Calculated properties

Within rev-vdW-DF2, La₄GaPS₂ (#10) is found to have a density of electronic states g(E) within roughly 0.2 eV on either side of the Fermi level of 0.437 states/eV per atom.
Within r2SCAN meta-GGA, SrAu₂MgGe (#44) is found to have a density of electronic states g(E) within roughly 0.2 eV on either side of the Fermi level of 0.446 states/eV per atom, a directionally averaged bare plasma frequency of 5.131 eV and a mean ρ0 × λ over crystal directions of 13.88 10⁻¹⁶ Ω m².
SrBe₂PAs (#107) was studied in GGA-PBEsol, where its hole conductivity effective mass (directional harmonic mean) equals 0.174 mₑ.
Within GGA-PBEsol, Ca₄SeTe₃ (#65) (remark: doubtful) is found to have an effective mass of electrons of 0.34 mₑ.